Computed values

The (110) surface of Sc5GaTe4 (space group I4/m, no. 87) (film 12.9 angstroms in thickness) was studied in r2SCAN, where its specific surface energy equals 0.55 J/m^2. Within r2SCAN, the (100) surface of CdHgZnS3 (space group P21, no. 4) (film 12.0 angstroms in thickness) is found to have an electron affinity χ of 4.33 eV. O-site Cl (next to 3 Co and 1 Cu) in Cu2CoCrO4 (space group C2/m, no. 12) (1 of 16 replaced) was studied in HSE06 (remark: doubtful), where its net spin magnetisation per cell equals 1 μ_B. Within MACE-MPA-0 (machine-learned potential), Hf5CdSi4 (space group P4/m, no. 83) (middle one of the dopant pairs) is found to have a pair interaction energy E_int (negative values indicate attraction) of -0.242 eV. The (010) surface of alpha-Li2IrO3 (space group C2/m) (8.4 Å film) was studied in HISS+SOC (remark: doubtful: this k-mesh is coarse for a metal), where its electron affinity χ equals 5.45 eV. Within HSE12s, the (001) surface of anticotunnite Li2O (film 5.8 angstroms in thickness) is found to have a calculated minimum vertical band gap of 3.759 eV. Ba2Ta5O9 (space group P4/mmm, no. 123) was studied in LDA, where its density of states within about 0.4 eV of the Fermi energy equals 0.158 states/eV per atom. Within PBEsol, Sc3Pt3CuGe2 (space group P-62m, no. 189) is found to have a lowest zone-center optical phonon frequency (negative if imaginary) of 52.53 cm-1. A (0001) film of MoRu2 (about 13 Å thick, with Fe for the outermost Ru) was studied in LDA, where its density of states within about 0.2 eV of the Fermi energy equals 1.419 states/eV per atom, its spin polarisation of the electronic states near the Fermi level equals -39.53 % and its maximum local spin moment equals 2.195 μ_B. HfNb11 (space group Cmmm, no. 65) was studied in HSE06 (remark: doubtful: it includes the strain energy of another functional's geometry), where its ΔEf equals 0.03 eV per atom. CrAl (space group Pnma) was studied in LDA, where its maximum local spin moment equals 0.000 μ_B. The (100) surface of Zn5S3Se2 (space group Imm2, no. 44) (film 7.7 angstroms in thickness) was studied in r2SCAN, where its average nearest-neighbor distance equals 2.305 Å, its slab thickness between the outermost nuclei equals 6.386 Å and its minimum atomic pair distance r_min equals 2.256 Å. The (110) surface of Fe6Co (space group I4/mmm, no. 139) (film 7.9 angstroms in thickness) was studied in r2SCAN, where its density of states within about 0.2 eV of the Fermi energy equals 0.810 states/eV per atom, its spin polarisation of the electronic states near the Fermi level equals -66.74 % and its maximum local spin moment equals 3.040 μ_B. The (11-20) surface of Ti2V2CN3 (space group R-3m, no. 166) (film 4.4 angstroms in thickness) was studied in LDA, where its density of states within about 0.2 eV of the Fermi energy equals 0.626 states/eV per atom. Within r2SCAN, a neutral Ti vacancy in Ti4CoBi2 (space group C2/c) (28-atom cell) is found to have a max. displacement of host atoms of 0.134 Å. The neutral Cs vacancy in CsHg2InTe4 (space group I222, no. 23) (32-atom supercell) was studied in HSE06 (remark: doubtful: the k-mesh, or the interpolation on it, may be too coarse), where its calculated width of the largest electronic gap close to EF equals 1.897 eV and its calculated energy gap between occupied and unoccupied states equals 0.116 eV. Fe13Ge3 (space group Pm-3m, no. 221) was studied in r2SCAN, where its density of states within about 0.4 eV of the Fermi energy equals 0.642 states/eV per atom, its spin polarisation of the electronic states near the Fermi level equals -44.19 % and its maximum local spin moment equals 2.875 μ_B. InAl5P5Sb (space group Cm) was studied in LDA, where its calculated width of the largest electronic gap close to EF equals 0.746 eV and its calculated energy gap between occupied and unoccupied states equals 0.746 eV. Within LDA, the (10-10) surface of Be3N2 (space group P63/mmc) (9.8 Å film) is found to have an electron affinity χ of 1.59 eV. Within r2SCAN, RuNi2Al3 (space group P4/mmm, no. 123) is found to have a unit-cell edge length a of 2.968 Å, a c of 8.393 Å, a D_calc of 6.726 g cm⁻³, an average nearest-neighbor distance of 2.510 Å and a minimum atomic pair distance r_min of 2.487 Å. Co3PdNi (space group Cmcm, no. 63) was studied in SevenNet-0 (machine-learned potential), where its B0 equals 181 GPa. Ag substituting for Mg (site 3 of 3) in Mg5Zn3O8 (space group P2/m) (1 in 10) was studied in r2SCAN, where its energy of substitution equals 6.78 eV. Within PBEsol, the (010) surface of BeGeN2 (space group Pna21, no. 33) (film 8.9 angstroms in thickness) is found to have an electron affinity χ of 3.59 eV. Within r2SCAN, C-site Si (site 4 of 4) in Ta7VC8 (space group P-1, no. 2) (1 of 16 replaced) is found to have a unit-cell edge length a of 3.169 Å, a b of 5.481 Å, a c of 10.48 Å, a mean dopant–neighbour distance over the 6 closest atoms of 2.426 Å and a volumetric strain based on volume per atom of 2.893 %. Within r2SCAN, Ca2Cu3NiAs4 (space group P-4m2, no. 115) is found to have an average volume per atom of 17.3 Å3/atom. Within LDA, Al-site Fe (2-fold site) in BaNi2Al9 (space group P6/mmm, no. 191) (1 of 18 replaced) is found to have a density of states within about 0.4 eV of the Fermi energy of 0.405 states/eV per atom, a spin polarisation of the electronic states near the Fermi level of -27.68 %, a net spin magnetisation per cell of 2.324 μ_B and a maximum local spin moment of 2.145 μ_B. Within GAM, the (001) surface of K2TeSe3 (space group P21/c, no. 14) (film 18.8 angstroms in thickness) is found to have an E_vac − E_VBM of 5.14 eV. Within r2SCAN, CaZn2Ga3 (space group P6/mmm) is found to have a density of states within about 0.4 eV of the Fermi energy of 0.313 states/eV per atom. The (11-20) surface of CaMg2PBi (space group P3m1, no. 156) (film 6.7 angstroms in thickness) was studied in AM05, where its E_vac − E_VBM equals 4.05 eV. Within PBEsol, Ta3WMo (space group C2/m) is found to have a B0 of 242 GPa. Within PBEsol, the (11-20) surface of Mg2Zn3Se2Te3 (space group R3m, no. 160) (film 8.5 angstroms in thickness) is found to have an E_vac − E_VBM of 5.46 eV. Ru-site W in Ba3ZrRu2O9 (space group P63/mmc, no. 194) (1 of 4 replaced) was studied in HSE06 (remark: doubtful: the run may have ended in a false, metastable or unconverged electronic or spin state), where its density of states within about 0.4 eV of the Fermi energy equals 0.285 states/eV per atom.